First-principles data

aqueous cleavage of the Si-Si bond of SiH3-SiH3 (a cluster model of silicon) by F⁻ with NH4⁺, 3 further explicit waters, etchant at 1 mol/L, its parts already together, an alternative to the lowest path found, associative path
functional: PBE0-D3(BJ)/SMD//B3LYP-D4
remark: this method missed its lab check; rough, as a constrained structure stands in for a saddle
Gibbs energy barrier at 25 °C (largest rise from the reactants or any minimum reached first): 105.2 kJ/mol

the gas-phase reaction MgCl(NHtBu) → MgCl + NHtBu
functional: PBE0-D3(BJ)
Mg-N distance to the leaving ligand in the reactant: 1.884 Å
total Wiberg-Mayer bond order to the leaving ligand: 0.42
relaxed force constant of the bond that breaks: 277 N/m
Bader charge on the leaving ligand in the reactant: -0.83 e
electronic dissociation energy to unrelaxed fragments: 314 kJ/mol

WN in Pm-3m, Co on the W site
functional: RPBE on r²SCAN geometries
remark: not checked against measurements
solution energy (against bulk Co and bulk W): 1.99 eV

La-doped polar orthorhombic ZrO2 (Pca2₁) with La on 12.5% of cation sites and charge-compensating vacancies on 3.12% of O sites, (111) film at 0% biaxial strain, one quasi-random Zr28La4O62 cell
functional: r²SCAN+rVV10
remark: the polar phase is strongly distorted
mean Born effective charge of La: 4.25 e
mean Born effective charge of Zr: 5.34 e
mean Born effective charge of O: -2.69 e

Pca2_1 HfO2:Si with 6.25% Si on the cation sublattice and 1.56% uncompensated O vacancies on the O sublattice, stress-free, one quasi-random Hf30Si2O63 cell
functional: r2SCAN meta-GGA
remark: not checked against measurements
mean static permittivity (at fixed strain): 23.2
mean optical permittivity: 4.78
static permittivity along the long axis a (at fixed strain): 19.0
static permittivity along b (at fixed strain): 25.6
static permittivity along the polar axis c (at fixed strain): 24.9

antipolar orthorhombic (Pbca) HfO2, clamped to the polar phase's (111) plane at -1% biaxial strain, in its own lowest orientation
functional: r²SCAN+rVV10
mean Bader charge of Hf: 2.73 e
mean Bader charge of O: -1.36 e

GaP, C on the Ga site, charge -1, C relaxed off the site, no free-carrier scattering
functional: PBEsol (partly with r²SCAN force constants) + T-matrix and Boltzmann transport
remark: the same calculation in r2SCAN missed its lab check on dopants that give free carriers; the defect's scattering is probably a little low; from a small supercell, whose images affect the defect strongly
threshold defect concentration (lowering the lattice thermal conductivity at 300 K by 10%): 3.1e+18 cm⁻³
threshold defect concentration (lowering the lattice thermal conductivity at 300 K by 50%): 4.5e+19 cm⁻³

MgO, P on the O site, net spin 0 μB at charge +5 and 1 μB at charge +4
functional: DD-r²SCAN
remark: it has rearranged away from the named sites; one charge is never the lowest (negative U); an unsure charge correction; one vibration describes it poorly; such values missed their lab check
Huang Rhys factor (charge +5, from the geometry of charge +4): 53
effective phonon energy (charge +5, along the +5/+4 configuration coordinate): 65 meV
Huang Rhys factor (charge +4, from the geometry of charge +5): 65
effective phonon energy (charge +4, along the +5/+4 configuration coordinate): 30 meV

beta-Si3N4 in P63/m, Mn on the Si site, net spin 3 μB at charge 0 and 4 μB at charge -1
functional: HSE06 hybrid DFT
remark: such energies were too low in their lab check
vertical emission energy if radiative (electron capture at charge 0): 3.41 eV
vertical photoionization energy (electron release from charge -1): 5.05 eV
vertical emission energy if radiative (hole capture at charge -1): 0.72 eV
vertical photoionization energy (hole release from charge 0): 2.35 eV

NiSi in Pnma, Co on the Si site
functional: r2SCAN meta-GGA
remark: not checked against measurements
formation energy relative to that of Co's most stable site (extreme Ni-rich limit, where a native defect costs no energy): 0.20 eV
formation energy relative to that of Co's most stable site (extreme Si-rich limit, where a native defect costs no energy): 4.41 eV
formation energy relative to that of Co's most stable site (chemical potentials midway between their two extremes): 2.31 eV

H_i in a-In-Ga-Zn-O (In:Ga:Zn = 3:2:1)
functional: HSE06 (relaxed in HSE06) + transition-state theory with r²SCAN prefactors
remark: a learned potential made the glass; the activation energy is too high, to judge by measurements
standard deviation over samples of the activation energy of the defect's diffusivity (charge +1, 100 to 400 °C): 0.20 eV

a free-standing (001) film of 6 cation layers cut from monoclinic (P21/c) ZrO2, with 4 H2O taken up on each face per 27 Å² cell
functional: LDA on r²SCAN+rVV10 geometries
remark: not checked against measurements
energy relative to the bulk monoclinic (P21/c) phase and free H2O at 0 K: -479.2 meV per cation

polar orthorhombic (Pca21) ZrO2 with Ga on 6.25% of the cation sites and compensating vacancies on 1.56% of the O sites, (001) film at -2% biaxial strain, one quasi-random Zr30Ga2O63 cell, single domain, axis 1 the long one and 3 along the polarization as counted from fluorite
functional: GGA-PBEsol
remark: not checked against measurements
piezoelectric constant e31: 0.21 C/m²
piezoelectric constant e32: -1.89 C/m²
piezoelectric constant e15: 0.08 C/m²
piezoelectric constant e24: 1.13 C/m²

single Ir adatom on a free-standing pristine hexagonal SiO2 bilayer
functional: RPBE on r²SCAN+rVV10 geometries
remark: not checked against measurements; the top is a crossing of two electronic states; assumes that the spin changes freely
barrier to pass through the sheet from its deepest site: 1.65 eV

W(110) (clean surface), C atom (in C3H9Si; bonded to 3 H and Si) of reacted SiMe3Cl (split into C3H9Si (on W) and Cl (on W)), coverage 0.88 per nm²
functional: RPBE ΔSCF on r²SCAN+rVV10 geometries
remark: its lab check passed, but had no case like this; other products may be lower
core-level C 1s binding energy (from the Fermi level, calibrated to one measured line): 283.81 eV

bismuth-doped tetragonal Hf0.5Zr0.5O2 (space group P42/nmc) with Bi on 12.5% of its cation sites and compensating vacancies on 3.12% of its O sites, stress-free, one quasi-random Hf14Zr14Bi4O62 cell
functional: r²SCAN+rVV10
remark: the tetragonal cell is distorted, and is tetragonal only on average
effective coordination number of Bi: 5.6
mean bond length of Bi: 2.295 Å
effective coordination number of Hf: 6.4
mean bond length of Hf: 2.125 Å
effective coordination number of Zr: 6.6
mean bond length of Zr: 2.153 Å

Rh7B3 in P63mc, r2SCAN structure
functional: LAK + Boltzmann transport with a constant mean free path
remark: not checked against measurements
transverse orbital magnetoresistance Δρ/ρ (averaged over three axes, with field times mean free path at 100 T nm): 3.7 %
transverse orbital magnetoresistance Δρ/ρ (averaged over three axes, with field times mean free path at 1000 T nm): 59 %
longitudinal orbital magnetoresistance Δρ/ρ (averaged over three axes, with field times mean free path at 100 T nm): 1.0 %
longitudinal orbital magnetoresistance Δρ/ρ (averaged over three axes, with field times mean free path at 1000 T nm): 13 %

gas-phase reaction Hf(CH3O)3Cp + Si(OH)(CH3)(OSiH3)2 → Hf(OSi(CH3)(OSiH3)2)(CH3O)3 + CpH, second reactant: a molecular model of a silanol beside a methyl; surface modeled: a low-k organosilicate
functional: transition-state theory with Eckart tunneling on PW6B95-D3(BJ)//ωB97X-D3(BJ)
remark: not checked against measurements; another of the model's groups binds in the highest saddle, which may lie too low
log10 of the rate constant in cm³ molecule⁻¹ s⁻¹ (100 °C, high-pressure limit): -21.8
log10 of the rate constant in cm³ molecule⁻¹ s⁻¹ (200 °C, high-pressure limit): -21.1
log10 of the rate constant in cm³ molecule⁻¹ s⁻¹ (300 °C, high-pressure limit): -20.6
log10 of the rate constant in cm³ molecule⁻¹ s⁻¹ (400 °C, high-pressure limit): -20.3

OH-terminated α-cristobalite SiO2(101) bearing 4.9 single Si–OH groups per square nanometer, Hf atom (in C5H7HfO2; bonded to 2 O and 5 C, and to O of the surface) of the adsorbed product of the step O-Hf(C5H5)(NMe2)(OH)* + H2O → O-Hf(C5H5)(OH)2* + HNMe2 (earlier: HfCp(NMe2)3 binds at O-H and loses NMe2 as HNMe2, then H2O replaces the grafted group's NMe2 with OH, releasing HNMe2), coverage 0.61 per nm²
functional: HSE06 ΔSCF on r²SCAN+rVV10 geometries
remark: not checked against measurements; the product may have lower forms; less sure for a transition metal in a compound
core-level Hf 4f7/2 binding-energy shift (relative to Hf bonded to 3 N and 5 C in gaseous HfCp(NMe2)3): 1.94 eV

Cu2O(100) model of Cu native oxide with 5.6 bridging OH nm⁻² compared with amorphous SiO2 with 4.1 OH nm⁻², initial uptake of MoCl5 after the inhibitor (dimethylamino)trimethylsilane (100 Pa; a layer with a one-molecule gap in each cell wherever it stays), precursor at 10 Pa
functional: transition-state theory on optB88-vdW//r²SCAN+rVV10 (no better than guessing on published processes)
remark: r2SCAN+rVV10 missed its lab check on sticking probabilities; first steps on ideal surfaces, not a film's selectivity; one patch of a glass that a learned potential made; the slab has a lower form; this approach missed its lab check on selectivity; uptake on oxidised Cu may be too high
log10 of the uptake rate on oxidised Cu over that on SiO2 (250 °C): 5.6

intermediate in the aqueous cleavage of the Si-Si bond of SiH(SiH3)2-SiH3 (a cluster model of silicon) by HF2⁻, 3 further explicit waters, etchant at 1 mol/L, associative path; at this point: adduct
functional: ωB97M-V/SMD//B3LYP-D4
Si-Si Wiberg bond order (bond to the leaving group): 0.81
intrinsic atomic orbital charge on the central Si: 0.33 e
intrinsic atomic orbital charge on the leaving Si: 0.19 e
Si-F Wiberg bond order (new bond): 0.24

molybdenum cluster (n = 6) on a bare alpha-phase Al2O3(0001) substrate, lowest form found, unreacted with the surface
functional: GGA-PBEsol
remark: the same calculation in r2SCAN+rVV10 missed its lab check; the program warned about an electronic state
energy to detach one atom as an isolated adatom: 4.02 eV

ZnGaInO4 in P2/m, Li on the Zn site, with its cations ordered, net spin 1 μB at charge 0 and 0 μB at charge -1
functional: DD-r²SCAN
remark: such barriers missed their lab check, and real ones can be far lower
classical capture barrier from the configuration-coordinate curves (electron capture at charge 0): 0.45 eV

gas-phase dissociative ionization e⁻ + SiEt(NMe2)3 → SiEt(NMe2)2⁺ + NMe2 + 2 e⁻
functional: B2GP-PLYP-D3(BJ)//ωB97X-D3(BJ)
remark: not checked against measurements
thermochemical threshold energy at 0 K: 9.15 eV

CH3NC(CH3)(O)NCH3* fragmentation step giving CH3NC(CH3)O* + CH3N* on an Ru(10-11) slab
functional: rev-vdW-DF2
N-C distance in the transition state (breaking bond): 2.02 Å
magnitude of the transition state's imaginary frequency (rigid slab): 378 cm-1
net Bader charge on the adsorbate in the transition state: -1.06 e
zero-point correction to the forward barrier: -0.09 eV

gas-phase dissociative electron attachment e⁻ + BHMe → BH + CH3⁻
functional: B2GP-PLYP-D3(BJ)//ωB97X-D3(BJ)
remark: not checked against measurements
thermochemical threshold energy at 0 K: 3.69 eV

O vacancy near the interface between amorphous HfO2 and monolayer MoS2, HfO2 on top, 3.1 Å into the amorphous HfO2 from interface 1, at a site bonded to 3 Hf
functional: TASK
remark: one site in one model; one charge is only metastable; a lower structure may be missing; the same calculation in HSE06 missed its lab check
transition level above valence band of monolayer MoS2 (+2/+1): 2.04 eV

non-crystalline Nb2O5, one Ne atom, at one cell's lowest site, centred 2.77 Å from the nearest atom of the undisturbed glass, closest contact Ne to O 2.82 Å
functional: rev-vdW-DF2 on r²SCAN+rVV10 geometries
remark: not checked against measurements; a learned potential made the glass
solution energy (from the free gas, negative if bound): -0.04 eV

reaction PCl(g) + e⁻ → P⁺(g) + Cl⁻(g) + e⁻
functional: CCSD(T)//ωB97X-D3(BJ)
remark: not checked against measurements
thermochemical threshold energy at 0 K: 10.15 eV

amorphous mixed oxide of indium, gallium and zinc in the atomic proportions 1:3:6, O atom (bonded to 1 Ga and 2 Zn; to 1 In, 1 Ga and 2 Zn without the defect; 2.91 Å from the defect) at interstitial H (charge -1; as H on metal; nearest metals Zn at 1.6 Å, Zn at 1.6 Å, In at 2.7 Å, Zn at 3.1 Å and Zn at 3.2 Å)
functional: r2SCAN meta-GGA
remark: not checked against measurements; a learned potential made the glass; usually not the lowest form at this charge; includes a lasting rearrangement of the glass; without the cell's charged background, about 0.2 eV higher per unit of positive charge; with the core hole its sign may differ
initial-state O 1s binding-energy shift (relative to its element's mean in the defect-free film): -0.57 eV
initial-state O 1s binding-energy shift (relative to the same atom without the defect): -0.55 eV

gas-phase oxidative addition Rh(hfac)(CO) + SiH4 → RhH(SiH3)(hfac)(CO), hfac: hexafluoroacetylacetonate
functional: PW6B95-D3(BJ)//ωB97X-D3(BJ)
remark: the same calculation in ωB97M-V missed its lab check on transition metals' reaction enthalpies
reaction enthalpy at 298 K: -155.4 kJ/mol

D022 VAl3
functional: RPBE + Boltzmann transport with electron-phonon scattering
remark: the same calculation in r2SCAN missed its lab check on Hall coefficients for a constant mean free path; may not be converged
ordinary weak-field Hall coefficient at 295 K (negative if electron-like) (field along a): -74.3 ×10⁻¹⁰ m³/C
ordinary weak-field Hall coefficient at 295 K (negative if electron-like) (field along c): 53.4 ×10⁻¹⁰ m³/C
ordinary weak-field Hall coefficient at 295 K (negative if electron-like) (averaged over directions): -31.7 ×10⁻¹⁰ m³/C
phonon-limited Hall mobility at 295 K (from the means over directions): 87 cm²/(V s)